## Ca2CdI6 [P-31m]
rVV10 results
elastic constant C44: 6.24 GPa
Poisson's ratio (Hill average): 0.294

## Hg2Cd3MgSe6 [P3m1, No. 156]
DFT (PBEsol) results
elastic constant C44: 12.39 GPa
Poisson's ratio (Hill average): 0.371
longitudinal speed of sound in a polycrystal: 3.378 km/s
transverse speed of sound in a polycrystal: 1.528 km/s
elastic Debye temperature: 168.8 K

## AlCuGe [F-43m, No. 216]
DFT-LDA results
elastic constant C44: 15.78 GPa
Poisson's ratio (Hill average): 0.450
longitudinal speed of sound in a polycrystal: 4.453 km/s
transverse speed of sound in a polycrystal: 1.344 km/s
elastic Debye temperature: 181.0 K

## Hf2SiN4 [P-3m1, No. 164]
SevenNet-0 (machine-learned potential) results
remark: doubtful: the cell is unstable against strain in DFT
elastic constant C44: 11.91 GPa
Poisson's ratio (Hill average): 0.412

## Li3PO4 [I-42m]
PET-OMat-S (machine-learned potential) results
elastic constant C44: 62.67 GPa
Poisson's ratio (Hill average): 0.253
longitudinal speed of sound in a polycrystal: 7.341 km/s
transverse speed of sound in a polycrystal: 4.220 km/s
elastic Debye temperature: 650.2 K

## RuGeSi [P-62m]
PET-OMat-S (machine-learned potential) results
remark: doubtful: the cell is unstable against strain in DFT
elastic constant C44: 22.31 GPa
Poisson's ratio (Hill average): 0.462

## Ga4PAs2Sb [I-4, No. 82]
SevenNet-0 (machine-learned potential) results
elastic constant C44: 27.71 GPa
Poisson's ratio (Hill average): 0.317
Vickers hardness (empirical estimate): 3.506 GPa
longitudinal speed of sound in a polycrystal: 4.163 km/s
transverse speed of sound in a polycrystal: 2.157 km/s
elastic Debye temperature: 248.6 K

## AgCu2Mo [P4/mmm, No. 123]
MACE-MPA-0 (machine-learned potential) results
elastic constant C44: 70.00 GPa
Poisson's ratio (Hill average): 0.369
longitudinal speed of sound in a polycrystal: 4.620 km/s
transverse speed of sound in a polycrystal: 2.107 km/s
elastic Debye temperature: 290.7 K

## ScHfIrCu [F-43m]
HSE06 hybrid DFT results
elastic constant C44: 70.55 GPa
Poisson's ratio (Hill average): 0.338
longitudinal speed of sound in a polycrystal: 4.472 km/s
transverse speed of sound in a polycrystal: 2.213 km/s
elastic Debye temperature: 287.3 K

## Be2GeSiP4 [I-4, No. 82]
MACE-MPA-0 (machine-learned potential) results
elastic constant C44: 71.08 GPa
Poisson's ratio (Hill average): 0.252
longitudinal speed of sound in a polycrystal: 7.398 km/s
transverse speed of sound in a polycrystal: 4.262 km/s
elastic Debye temperature: 546.1 K

## Mg3Cd2ZnSe6 [P3m1]
PET-OMat-S+D3(BJ) (machine-learned potential) results
elastic constant C44: 13.54 GPa
Poisson's ratio (Hill average): 0.362
longitudinal speed of sound in a polycrystal: 4.011 km/s
transverse speed of sound in a polycrystal: 1.865 km/s
elastic Debye temperature: 210.3 K

## BiMg2N [R-3m, No. 166]
PET-OMat-S (machine-learned potential) results
elastic constant C44: 7.33 GPa
Poisson's ratio (Hill average): 0.328